Calculated properties

When the PbCu$_{8}$Si$_{3}$Se$_{12}$ (101) surface (P1) is calculated with r²SCAN, the surface energy is 0.3 J/m². When the Ba$_{2}$PdH$_{4}$ (110) surface (P2$_{1}$/c) is calculated with r2SCAN+rVV10, the surface energy is 0.6 J/m².